Formula, Symmetry, Case, Theory, Cell volume per atom [Å³ per atom]
tetragonal MnFe2Pd4Ni5, "P4mm, tetragonal", -2.4% biaxial strain in the (110) plane, DFT-PBEsol, 11.9
Ge3C, P3m1, at 12 GPa, GFN1-xTB (tight binding), 16.6